Q: What does rev-vdW-DF2 give for neutral Li in an interstitial position (Li_i) in CuPt-ordered In0.5Ga0.5Sb (calculated in a cell of 28 atoms)?
A: The average DOS within approximately ±0.4 eV of the Fermi level is 0.164 states/eV per atom.

Q: What does DFT-PBEsol give for a neutral vacancy on the Ni sublattice (V_Ni) in NbNi4Rh in F-43m, cubic (supercell size: 24 atoms, reference: pure elements)?
A: The formation enthalpy is 1.62 eV.

Task: estimate the DFT-PBEsol result for Cd2HgTe6Zn3 in P31m, trigonal.
Answer: polycrystalline P-wave velocity 3.314 km/s, transverse acoustic velocity v_T in polycrystalline form 1.678 km/s and elastic Debye temperature θ_D 178.2 K

Task: estimate the PET-OMAD-S (machine-learned potential) result for LaSc2Ga2 in I4/mmm.
Answer: C11 56.93 GPa, C12 69.82 GPa, C13 46.24 GPa, C33 102.1 GPa and C44 19.88 GPa

Q: What does DFT-PBEsol give for a neutral vacancy on the La sublattice (V_La) (14-fold site) in La4Mg3 in P2/m, monoclinic (in the magnesium-rich limit, using a cell of 28 atoms)?
A: The formation enthalpy is 0.99 eV.

Task: estimate the MS1 result for HfS6SnTi in R3, rhombohedral.
Answer: effective mass of electrons 0.86 m₀

Task: estimate the MS-B86bl result for the (110) surface of Au3Sn2Sb in C2/c (13.1 Å film) (remark: doubtful).
Answer: average DOS within approximately ±0.2 eV of the Fermi level 0.435 states/eV per atom

Task: estimate the HSEsol result for the (11-20) surface of AgAlS2 (silver aluminum disulfide) in R-3m, rhombohedral (slab thickness = 12.3 Å).
Answer: E_vac − E_VBM 6.50 eV